First-principles data

D019 WIr$_3$, In$_{\mathrm{W}}$, 1 in every 6 substituted by PBEsol → substitution energy 1.16 eV
Ag$_2$HgSnS$_2$Te$_2$ (Fmm2), Pb$_{\mathrm{Ag}}$, 1 in every 8 substituted by r2SCAN+rVV10 → substitution energy 0.33 eV
Hf$_4$SSe$_6$Te (P3m1), I$_{\mathrm{Se}}$ (site 6 of 6), 1 in every 24 substituted by SevenNet-l3i5 (machine-learned potential) (remark: doubtful: it includes the strain energy of another functional's geometry) → substitution energy 0.35 eV
Hf$_3$Zn$_3$N (Fd-3m), Y$_{\mathrm{Hf}}$, 1 in every 12 substituted by HSE06 → substitution energy 0.28 eV
MoAl$_4$ (Cm), Ag$_{\mathrm{Mo}}$ (11-fold site), 1 in every 6 substituted by LDA (remark: doubtful: it includes the strain energy of another functional's geometry) → substitution energy 1.23 eV
TaW$_2$SnS$_8$, P$_{\mathrm{S}}$ (next to 3 W) in a sheet, 1 in every 32 substituted by PBEsol → substitution energy 1.61 eV
Hf$_2$Zr$_4$CN$_5$ (Pmmm), O$_{\mathrm{N}}$ (site 1 of 3), 1 in every 20 substituted by PBEsol → substitution energy -1.35 eV
BaSrAl$_4$ (F-43m), La$_{\mathrm{Sr}}$, 1 in every 4 substituted by PBEsol → substitution energy -0.71 eV